1. amorphous Zn58In42 oxide: r²SCAN+rVV10 (remark: a learned potential made the glass; this method failed its lab check; its conductivities tend to be low) Allen-Feldman thermal conductivity at 100 K 0.478 W/(m·K), Allen-Feldman thermal conductivity at 150 K 0.613 W/(m·K), Allen-Feldman thermal conductivity at 200 K 0.704 W/(m·K), Allen-Feldman thermal conductivity at 250 K 0.765 W/(m·K), Allen-Feldman thermal conductivity at 400 K 0.854 W/(m·K), Allen-Feldman thermal conductivity at 500 K 0.880 W/(m·K)
2. amorphous Se-Ge-Te (26 at.% Ge and 24 at.% Te, balance Se): r²SCAN+rVV10 (remark: a learned potential made the glass; this method failed its lab check; its conductivities tend to be low) Allen-Feldman thermal conductivity at 600 K 0.134 W/(m·K)